Calculated properties

r2SCAN predicts that a (010)-oriented YSbS$_{3}$ surface [P2$_{1}$/m] (6.1 Å slab) has an ionization potential (IP) of 5.73 eV.
LDA predicts that a free-standing 2D crystal of BiScSb$_{2}$Se$_{6}$ (remark: doubtful) has an ionization potential (IP) of 5.57 eV.
TASK predicts that a (110)-oriented Ga$_{2}$PAs surface [Pca2$_{1}$] (9.6 Å slab) has an ionization potential (IP) of 5.04 eV.
PBEsol predicts that a (001)-oriented PdCs$_{2}$H$_{2}$ surface [Pnnm] (10.8 Å slab) has an ionization potential (IP) of 2.99 eV.
r2SCAN predicts that a (11$\bar{2}$0)-oriented Bi$_{2}$CuCs$_{5}$ surface [R$\bar{3}$m] (9.7 Å slab) has an ionization potential (IP) of 2.13 eV.
optB86b-vdW gives a (11$\bar{2}$0)-oriented CdSr$_{2}$O$_{3}$ surface [P$\bar{3}$m1] (10.6 Å slab) an ionization potential (IP) of 3.92 eV.
SCAN+rVV10 gives a free-standing 2D crystal of MoWS$_{4}$ an ionization potential (IP) of 6.07 eV.
BLYP predicts that a (110)-oriented Na$_{3}$BrI$_{2}$ surface [I4/mmm] (9.4 Å slab) has an ionization potential (IP) of 5.85 eV.
HISS+SOC predicts that the (010) surface of BaTa2O6 [C2/m] (7.8 Å film) has an ionization potential (IP) of 7.85 eV.
r2SCAN gives a (010)-oriented Bi$_{2}$AgS$_{3}$F surface [P2$_{1}$/m] (3.9 Å slab) an ionization potential (IP) of 5.69 eV.
HISS gives the (001) surface of KBH4 [P42/nmc] (13.0 Å film) an ionization potential (IP) of 8.11 eV.
HLE17 predicts that a sheet of Na2PtI6 [R-3] (2 layers) has an ionization potential (IP) of 7.71 eV.